1. vitreous GeSe₂, reaction Ge-Se + HF → Ge-F + H-Se of one molecule with one Ge-Se bond, pristine network before the molecule arrives, at one representative 2.37 Å bond from the attacked Ge in its GeSe4 unit to the leaving Se, which bridges 2 Ge at 98°: r2SCAN+rVV10 (remark: a learned potential made the glass) Bader charge of the attacked Ge 0.99 e, Bader charge of the leaving Se -0.49 e
2. vitreous GeSe, reaction Ge-Ge + CH3OH → Ge-OCH3 + H-Ge of one molecule with one Ge-Ge bond, at one 2.47 Å bond picked as typical, with the attacked Ge bonded to 2 Se and 2 Ge, and the leaving Ge to 2 Se and 2 Ge at angles of 91°, 102° and 151° to the bond, before the molecule comes: r2SCAN+rVV10 (remark: a learned potential made the glass) Bader charge of the attacked Ge 0.53 e, Bader charge of the leaving Ge 0.52 e
3. vitreous GeO₂, reaction Ge-O + HBr → Ge-Br + H-O of one molecule with one Ge-O bond, at the saddle point for breaking a typical 1.74 Å bond between the Ge under attack (4 O neighbors) and the leaving O (2 Ge neighbors, bond angle 127°): r2SCAN+rVV10 (remark: a learned potential made the glass; the attacked bond doesn't fully break; a higher saddle may lie on the way) Bader charge of the attacked Ge 2.40 e, Bader charge of the leaving O -1.26 e, Bader charge of the molecule's Br -0.57 e, Bader charge of the transferred H 0.68 e